Calculated properties

Formula & Case & Functional & Remark & Result \\
\hline
bare cubic TaN(100), distorted & surface Ta atom (bonded to 5 N, and to O of the adsorbate; 0.5 Å below the adsorbate-free surface's top heavy atom) beside reacted H2O (split into OH (on Ta) and H (on N)), coverage 0.65 per nm² & r²SCAN ΔSCF on r²SCAN+rVV10 geometries & its lab check passed, but had no case like this; the thin slab distorts; the surface is metastable, as it has a lower form; the slab is probably too thin, so it may be 0.4 eV off; its calibration, in a metal, may not carry over; other products may be lower & core-level Ta 4f7/2 binding energy (from the Fermi level, calibrated to one measured line) 24.47 eV \\
clean Ta(110) & surface Ta atom (bonded to 10 Ta, and to Al of the adsorbate; level with the adsorbate-free surface's top heavy atom; one of 2 alike) beside reacted AlCl3 (split into Al (on Ta) and 3 × Cl (on Ta)), coverage 0.81 per nm² & PBEsol ΔSCF on r²SCAN+rVV10 geometries & its lab check passed, but had no case like this; other products may be lower & core-level Ta 4f7/2 binding energy (from the Fermi level, calibrated to one measured line) 21.67 eV; core-level Ta 4f7/2 binding-energy shift (relative to the substrate's own line) 0.10 eV \\
amorphous SiO2 surface at a coverage of 4.1 OH per nm² & Ta atom (bonded to 5 Cl, and to O of the surface) of intact adsorbed TaCl5, coverage 0.69 per nm² & HSE06 ΔSCF on r²SCAN+rVV10 geometries & its lab check passed, but had no case like this; one small patch, and a learned potential made the glass; the surface is metastable, as it has a lower form; its calibration, in a metal, may not carry over; less sure for a transition metal in a compound & core-level Ta 4f7/2 binding energy (from the vacuum level of the adsorbate-free surface, calibrated to one measured line) 32.91 eV \\
bare Ru(0001) & Ta atom (in C8H24N4Ta; bonded to 4 N, and to Ru of the surface) of reacted Ta(NMe2)5 (split into C8H24N4Ta (on Ru) and C2H6N (on Ru)), coverage 0.99 per nm² & r²SCAN ΔSCF on r²SCAN+rVV10 geometries & its lab check passed, but had no case like this; its calibration, in a metal, may not carry over; other products may be lower; less sure for a transition metal in a compound & core-level Ta 4f7/2 binding energy (from the Fermi level, calibrated to one measured line) 23.98 eV \\